At the GGA-PBE level, the point defect $\mathrm{V_{Nb}}^{×}$ in C2 Nb1 Sc1 (space group R$\bar{3}$m, rhombohedral) (under -0.5% of biaxial strain in the (0001) plane ({111} on the underlying cubic axes), 28-atom cell) shows a density of states within about 0.4 eV of the Fermi energy of 0.360 states/eV per atom.
According to revPBE, Au2 La1 (space group Imma, orthorhombic) has a density of states within about 0.4 eV of the Fermi energy of 0.724 states/eV per atom.